Crystal, Space group, Case, Theory, Remark, Result
MoN, "P3m1, No. 156", "La_Mo center, 1 in 18", r²SCAN, -, electronic DOS in a window of about ±0.4 eV centered on the Fermi energy 0.475 states/eV per atom
AgCu4In, F-43m, "neutral In-on-Cu antisite, 24-atom cell, from the pure elements", HSE, doubtful: it includes the strain energy of another functional's geometry, defect formation enthalpy ΔH_f 0.3 eV
Cs₂SrMnBr₆, "P-3m1, No. 164", "(10-10) facet, 13.3 Å film", SOGGA, -, CBM depth below vacuum 2.8 eV
V₈N, "P4₂/mnm, No. 136", "(100) facet, 8.6 Å film", r²SCAN, -, electron work function 4.8 eV
Pd₃Pt₉Al₄, "Amm2, No. 38", -, GGA-PBEsol, -, mean atomic volume 14 Å^3/atom
Ge6SnSe8, -, "neutral Ge vacancy in a sheet, 30-atom cell", GGA-PBEsol, -, CBM depth below vacuum 4.8 eV
Ba₃Hf₂VO₉, "P-3m1, No. 164", -, LDA, -, spin polarization P close to the Fermi level 90.08 %; largest atomic spin magnetic moment 0.889 μ_B
Zn₂VO₄, "Imma, No. 74", "Ga_Zn center (6-fold site), 1 in 8", r²SCAN, -, computed largest spacing between adjacent energy levels near the Fermi level 0.350 eV; computed energy gap between occupied and unoccupied states 0.000 eV
Au2CuSn3, Cmcm, -, MS-B86bl, doubtful: it includes the strain energy of another functional's geometry, heat of formation -0.2 eV/atom
RhPd8, I4/mmm, "(110) surface, 5.8 Å film", r²SCAN, -, mean nearest-neighbour distance 2.705 Å; slab thickness between the outermost nuclei 3.805 Å; separation of the closest pair of atoms 2.693 Å
PdPt₄Te, "Cm, No. 8", -, GGA-PBEsol, -, ρ_calc 17.38 g/cm^3; mean nearest-neighbour distance 2.716 Å; a-axis lattice constant 8.394 Å; unit cell dimension b 4.763 Å; unit-cell parameter c 5.568 Å; angle β between the conventional lattice vectors a and c 119.4 degrees
VW₂Si₆, "C222, No. 21", -, mBEEF, -, electronic DOS in a window of about ±0.4 eV centered on the Fermi energy 0.274 states/eV per atom
V₄GaC₃, "P6₃/mmc, No. 194", "S_C center (site 1 of 2), 16.7% S", HSE, -, electronic DOS in a window of about ±0.4 eV centered on the Fermi energy 0.393 states/eV per atom
Hf₂TiCN₂, "P-3m1, No. 164", "neutral Vac_Hf center, 24-atom cell", optB88-vdW, -, electronic DOS in a window of about ±0.4 eV centered on the Fermi energy 0.283 states/eV per atom
Sc₂NiAl₄Ge₂, "I4/mmm, No. 139", "(101) facet, 7.8 Å film", r²SCAN, -, γ_surf 1.4 J/m^2
Mg₃CrN₄, "Pmn2₁, No. 31", "O_N center (site 2 of 3), 1 in 16", GGA-PBEsol, -, substitutional energy -2.8 eV
ordered YTe₀.₅S₀.₅, "P6₃/mmc, No. 194", "Se_S center, 1 in 8", r²SCAN, -, substitutional energy 0.6 eV
ordered Hg₀.₅Zn₀.₅Se, "P-4m2, No. 115", "Ag_Zn center, 1 in 8", LDA, doubtful: it includes the strain energy of another functional's geometry, substitutional energy 1.7 eV
Ga₃P₂As, "Cc, No. 9", "(010) facet, 5.8 Å film", HSE, -, computed E_g^dir 1.336 eV
Mg3ZnSn2O8, Imm2, "neutral Zn-on-Sn antisite, 28-atom cell", r²SCAN, -, net μ_spin per cell 2 μ_B; largest atomic spin magnetic moment 0.330 μ_B
ordered Hf₀.₅Zr₀.₅V₂, "F-43m, No. 216", "Nb_Hf center, 1 in 4", r²SCAN, -, electronic DOS in a window of about ±0.4 eV centered on the Fermi energy 1.708 states/eV per atom
cubic BaMoO₃, -, "Hf_Mo center, 1 in 8", LDA, doubtful: it includes the strain energy of another functional's geometry, substitutional energy -4.2 eV
Ca₂RuNiGe₂, "P-4m2, No. 115", "Co_Ru center, 1 in 4", GGA-PBEsol, -, electronic DOS in a window of about ±0.4 eV centered on the Fermi energy 0.659 states/eV per atom; spin polarization P close to the Fermi level 1.56 %; net μ_spin per cell 1.049 μ_B; largest atomic spin magnetic moment 0.750 μ_B
SrMg2As2, P-3m1, "(10-11) surface, 6.8 Å film", rSCAN, doubtful: it includes the strain energy of another functional's geometry, γ_surf 0.5 J/m^2
CoCrP₂, "Pmc2₁, No. 26", -, PBEsol+DMFT, -, largest screened d-shell local moment in the paramagnetic phase 0.644 μ_B; largest instantaneous d-electron local moment 2.003 μ_B
Ta₅Al₃, "Cmmm, No. 65", -, GGA-PBEsol, -, electronic DOS in a window of about ±0.4 eV centered on the Fermi energy 0.609 states/eV per atom
Fe₃Al₅, "P4/mmm, No. 123", "(110) facet, 4.1 Å film", HSE, doubtful, electron work function 4.4 eV
Fe₄Co₅, "I4/mmm, No. 139", -, EAM (force field), -, lowest zone-centre optic mode frequency (negative when imaginary) 56.81 cm^-1
Fe2Ni3Cu, P4/mmm, "(110) surface, 3.5 Å film", PBEsol+SOC, doubtful: it includes the strain energy of another functional's geometry, γ_surf 2.5 J/m^2
Zr₃Ti₃GeSi₂, "P-62m, No. 189", -, PET-OMAD-S (machine-learned potential), without LO-TO splitting, highest phonon wavenumber at q = 0 (without LO–TO splitting) 334 cm^-1
PtNi₂B, "Cmcm, No. 63", -, GGA-PBEsol, -, incompressibility 254 GPa
In₄GaAl₃P₈, "Pm, No. 6", "neutral Vac_In center (site 4 of 4), 32-atom cell", r²SCAN, -, computed largest spacing between adjacent energy levels near the Fermi level 1.314 eV; computed energy gap between occupied and unoccupied states 0.000 eV